DFT results

beryllium zinc selenide BeZnSe2 (space group I-42d, tetragonal) / r²SCAN+D3(BJ) (remark: doubtful: it includes the strain energy of another functional's geometry) / total energy with respect to the Pmn21 structure: -10.05 meV/atom
BeCdO2 (space group P-4m2) / N12 / total energy with respect to the Pmn21 structure: 84.41 meV/atom
ordered Zr0.5Ti0.5Si (space group Pmc2_1, orthorhombic) / HSE06 hybrid DFT (remark: doubtful: it includes the strain energy of another functional's geometry) / total energy with respect to the Pmn21 structure: 24.14 meV/atom